According to optB88-vdW//rev-vdW-DF2, the reaction CH3CH(CH3)NC(CH)NCH(CH3)CH3* → CH3CH(CH3)NC(C)NCH(CH3)CH3* + H* on Co/Si-terminated CoSi2(110) (remark: not checked against measurements) has a surface reaction energy ΔE, each adsorbate in its own cell of -0.02 eV.